{"formula": "O1-NiO2", "case": "freestanding sheet, 1 layer", "xc": "HSE03", "calculated Eg (direct) [eV]": 3.013}